First-principles data

orthorhombic BaTmCuS3 (Pnma, #62); r2SCAN; enthalpy of formation -2.0 eV/atom
triclinic Dy5W(BO3)6 (P-1, #2); r2SCAN; volume 12 A^3/atom
tetragonal Hf2GeSiO8 (I-4, #82); r2SCAN; density ρ 8.08 g/cm^3; formation energy with respect to competing phases 40 meV atom⁻¹; E_coh per atom 6.77 eV/atom
hexagonal Ta2N (P-31m, #162), (20-21) facet; r2SCAN; work function 3.6 eV
W5Ni2Rh3Ir6 (Pm), (010) surface, no spin; r2SCAN; γ_surf 2.7 J/m2
cubic Hf2Ni3PdAl2 (Pn-3m, #224); r2SCAN; volume 14 A^3/atom
CoNiSi2 (P21), (10-2) surface, no spin; r2SCAN; work function 4.8 eV
monoclinic La6NiCu2Ge3 (P2_1/m, #11); r2SCAN; shear modulus μ 22 GPa; Young modulus 58 GPa
monoclinic Rb3Al11O18 (P2_1/m, #11); r²SCAN+rVV10; volume 12 A^3/atom
tetragonal LiCuMgSiSe4 (I-4, #82); a learned potential, on slabs that it relaxed and DFT didn't; average surface energy of the equilibrium crystal shape from slabs relaxed with a machine-learned potential rather than DFT 0.61 J/m2; Wulff area fraction of the main facet family from slabs relaxed with a machine-learning potential but not with DFT 37 %; equilibrium crystal shape (ECS) flatness (slabs relaxed by ML potential, not DFT) 1.15; Wulff shape elongation (MLIP-relaxed slabs, no DFT relaxation) 1; Wulff particle sphericity Ψ (surface slabs relaxed by a machine-learning force field, not DFT) 0.96
tetragonal K2HgSiTe4 (I-42m, #121); HSE06; calculated band gap 1.4 eV
rhombohedral BiBS3 (R-3, #148), (2-1-13) facet; r²SCAN+rVV10 (remark: perhaps lowered by a distortion); γ_surf 0.2 J/m2
monoclinic V3O7 (C2, #5), (001) facet; r2SCAN; γ_surf 0.3 J/m2
tetragonal Cd5In6Al4S20 (I-4, #82); r²SCAN+rVV10; volume 24 A^3/atom
triclinic Ba5BiMo4O8F21 (P1, #1); r2SCAN; calculated band gap 3.6 eV
rhombohedral K5TlBi4S10 (R-3m, #166), neutral Bi vacancy (V_Bi), Bi-rich; r²SCAN+rVV10; formation energy 4.0 eV
rhombohedral Zr2VAl3 (R-3m, #166), (10-11) facet; r2SCAN; γ_surf 1.9 J/m2
Na2Si3O7 (C2/c); r2SCAN; enthalpy of formation -2.7 eV/atom
orthorhombic KNaGa2O4 (C222_1, #20); HSE06; volume 15 A^3/atom
Na2As7Te12 (C2/m), compare: mixture; LDA; V_0 (LDA) 26.35 A^3/atom; LDA-calculated formation enthalpy ΔH_f at 0 K -0.112 eV/atom
orthorhombic BaSi2O5, (100) facet; r2SCAN; γ_surf 0.5 J/m2
rhombohedral ScZrFeAl3 (R3m, #160); r2SCAN; maximum local magnetic moment 2.60 Bohr magnetons; magnetisation μ_0M 0.15 T; magnitude of the spin polarization at the Fermi level 6 %; ferromagnetic stabilization energy relative to the lowest competing magnetic order 62 meV per magnetic atom
Na2HfGeO5 (Cmc21); r²SCAN+rVV10; formation energy with respect to competing phases 11 meV atom⁻¹
monoclinic Bi23MoAs7Te24Se (Cm, #8); r²SCAN+rVV10 (remark: the magnetic order is undecided); maximum local magnetic moment 2.10 Bohr magnetons; magnetisation μ_0M 0.02 T; magnitude of the spin polarization at the Fermi level 10 %; ferromagnetic stabilization energy relative to the lowest competing magnetic order 1 meV per magnetic atom
trigonal Mg2BeAsBrCl2 (P-3m1, #164); HSE06; calculated lowest direct bandgap 2.51 eV
triclinic Li2Mo3Te4 (P-1, #2); r²SCAN+rVV10; magnetization M 0.0 μ_B/atom
monoclinic Zn8In7AlS16Cl8 (P2, #3), Li at the Zn position (Li_Zn); the study of a defect (r²SCAN, against HSE06's band edges, with one trapped carrier's self-interaction removed); defect formation energy E_f (E_F at midgap, most favorable chemical potentials) 0.77 eV
cubic LaCu3Rh4O12 (Im-3, #204); r2SCAN; enthalpy of formation -1.3 eV/atom
monoclinic V5S8 (C2/m, #12), (110) facet; r2SCAN; γ_surf 0.5 J/m2
rhombohedral Ba3Sr3Lu2Ir2O12 (R32, #155); HSE06; calculated band gap 3.5 eV
orthorhombic Al2Te2Se (Cmc2_1, #36); r²SCAN+rVV10; enthalpy of formation -0.6 eV/atom
hexagonal Hf2WC3 (P6_3/mmc, #194), (10-10) facet; the study of adsorption in HSE06 (starting from r²SCAN's structures); hybrid-DFT (HSE06) adsorption energy for *H -1.00 eV; hybrid-DFT (HSE06) adsorption energy for *N -1.27 eV; ΔΔE_ads(H − N) from HSE06 hybrid DFT 0.27 eV